Calculated properties

r2SCAN+rVV10 run on Mg₂HfTe₄ (magnesium hafnium telluride) in P4₁22, (110) surface finished: surface energy σ = 0.46 J/m²
r2SCAN run on YHfB4 in P6/mmm, (11-24) surface finished: surface energy σ = 2.66 J/m²
r2SCAN+U+rVV10 run on beta-FeMoO₄, (110) surface finished: surface energy σ = 0.41 J/m²
r2SCAN run on CrTi2N3 in Immm, (001) surface finished: surface energy σ = 1.29 J/m²
r2SCAN run on Pa₃O (protactinium oxide) in Immm, (010) surface finished: surface energy σ = 1.48 J/m²
r2SCAN+rVV10 run on CsDyS₂ (cesium dysprosium sulfide) in P6₃/mmc, (0001) surface finished: surface energy σ = 0.56 J/m²
r2SCAN run on NiRuSbTe₃ in P2₁, (001) surface finished: surface energy σ = 0.49 J/m²
r2SCAN run on Nb₃WB₄ (niobium tungsten boride) in Amm2, (213) surface finished: surface energy σ = 3.35 J/m²
r2SCAN+U+rVV10 run on Ba₂VI₆ (barium vanadium iodide) in P2₁/c, (011) surface finished: surface energy σ = 0.30 J/m²
r2SCAN run on BaTm₂O₄ (barium thulium oxide) in P6̄, (112̄1) surface finished: surface energy σ = 1.13 J/m²
PBEsol run on pyrochlore Y₂Ge₂O₇ in Fd3̄m, (110) surface (remark: may be polar) finished: surface energy σ = 1.58 J/m²
r2SCAN run on intermetallic NbNi₆Al in P4/mmm, (111) surface, treated as non-magnetic finished: surface energy σ = 2.62 J/m²
r2SCAN run on Sr4IrO6 in R-3c, (10-10) surface finished: surface energy σ = 1.11 J/m²
r2SCAN run on Co₂B (cobalt boride) in I4/mcm, (312) surface finished: surface energy σ = 2.78 J/m²
r2SCAN run on Zr₅N₆ (zirconium nitride) in R3̄m, (101̄7) surface finished: surface energy σ = 1.27 J/m²
r2SCAN run on ordered GaAs₀.₂₅P₀.₇₅ in P4̄3m, (100) surface finished: surface energy σ = 1.16 J/m²
r2SCAN+rVV10 run on LiPd₂ScTe₂ (lithium palladium scandium telluride) in P4̄m2, (112) surface finished: surface energy σ = 0.97 J/m²
r2SCAN+rVV10 run on Ta3Ir4Al2Sb3 in Fmm2, (012) surface (remark: may be polar) finished: surface energy σ = 2.26 J/m²
r2SCAN+rVV10 run on Ag3AsSe4 in Pmn21, (110) surface finished: surface energy σ = 0.35 J/m²
r2SCAN+rVV10 run on LiCuSc₂Se₄ (lithium copper scandium selenide) in Pm, (101) surface finished: surface energy σ = 0.53 J/m²
r2SCAN run on intermetallic Ag₁₃Zn₂ in P1̄, (13̄0) surface finished: surface energy σ = 0.94 J/m²
r2SCAN run on BaCeGd₁₁Cu₃O₂₄ in P1, (011̄) surface finished: surface energy σ = 0.80 J/m²
r2SCAN run on LiAc₂NbO₆ (lithium actinium niobium oxide) in P2₁/c, (101) surface finished: surface energy σ = 0.94 J/m²
r2SCAN run on SrScZr₂N₄ (strontium scandium zirconium nitride) in R3̄m, (011̄8) surface finished: surface energy σ = 1.13 J/m²
r2SCAN+rVV10 run on BaPbTe₂ (barium lead telluride) in I4₁/amd, (105) surface finished: surface energy σ = 0.41 J/m²
r2SCAN run on ZnSiAs₂ in P4̄m2, (001) surface (remark: may be polar) finished: surface energy σ = 1.61 J/m²
r2SCAN run on Mg2WMoN4 in P-6m2, (0001) surface finished: surface energy σ = 2.70 J/m²
r2SCAN+U run on Cu₂HfO₄ (copper hafnium oxide) in I4₁/a, (100) surface finished: surface energy σ = 1.72 J/m²
r2SCAN run on orthorhombic Ni₂Si, (100) surface, treated as non-magnetic finished: surface energy σ = 1.96 J/m²
r2SCAN run on Rh2CuBi6 in Cm, (001) surface finished: surface energy σ = 0.19 J/m²
r2SCAN+rVV10 run on ZnCoP₂S₆ in P2₁, (010) surface finished: surface energy σ = 0.15 J/m²
r2SCAN run on Ca₃IrO₆ (calcium iridium oxide) in R3̄, (112̄0) surface finished: surface energy σ = 1.09 J/m²